DFT results

ordered Zr0.5Ti0.5TaSi (space group P4mm); PET-MAD-S 1.6 (machine-learned potential); formation energy -0.6 eV/atom